revPBE gives an Ag-on-Au substitution (Ag_{Au}) in AuSrSi3 [#107] (1 out of 5) a DOS within ~0.4 eV of EF of 0.285 states/eV per atom.
GGA-PBE predicts that the (010) surface of ordered NiSi0.5Ge0.5 [#26] (film 11.3 angstroms in thickness) has a DOS within ~0.2 eV of EF of 0.518 states/eV per atom.
BLYP gives a Ga-on-Ge substitution (Ga_{Ge}) in nickel germanate (Ni2GeO4) [#227] (1 out of 4) a net μ_spin per cell of 15 Bohr magnetons and a maximum spin magnetic moment on a single atom of 1.506 Bohr magnetons.
GGA-PBEsol predicts that a W-on-Ta substitution (W_{Ta}) in ordered Ta0.2Nb0.8N [#187] (1 out of 4) has a substitutional energy of 1.43 eV.
MACE-MPA-0 (machine-learned potential) gives the (11-20) surface of ZrWC2 [P-6m2] (6.1 Å film) a surface energy of 2.47 J/m2.
GGA-PBEsol predicts that ordered K0.5Na0.5GaTe2 [#97] has a V/N of 29.3 Å³ per atom.
GLLB-SC predicts that the (10-11) surface of T2-MgAl2C2 [P-3m1] (10.5 Å film) has a computed electronic band gap of 3.17 eV.
RPBE gives a neutral Sb vacancy (V_{Sb}) (next to 1 S and 5 Te) in a sheet of ordered Sb2S1.5Te1.5 (20-atom supercell, referenced to the pure elements) (remark: doubtful: it includes the strain energy of another functional's geometry) an energy of formation of 0.71 eV.
PBE+D3(BJ) predicts that defect chalcopyrite cadmium indium telluride has a computed maximum bandgap in the neighbourhood of the Fermi energy of 0.774 eV and a computed energy gap between occupied and unoccupied states of 0.774 eV. When it is measured, the band gap is 1.15 eV (293 K, indirect, unpolarized, optical absorption).
PBE+D3(BJ) predicts that an isolated sheet of ordered W0.5Mo0.5Te2 [#8] (1-layer-thick film) has an electron affinity χ of 3.59 eV.
LAK gives the (10-10) surface of trigonal lithium hexafluorozirconate (film 8.6 angstroms in thickness) (remark: doubtful: it includes the strain energy of another functional's geometry) a surface energy of 0.45 J/m2.
GGA-PBEsol gives the (100) surface of ScGaN2 [Pmn21] (10.0 Å film) an average nearest-neighbor distance ⟨dNN⟩ of 1.942 angstrom, an extent of the slab's atomic coordinates along the surface normal of 8.620 angstrom and a shortest interatomic contact of 1.859 angstrom.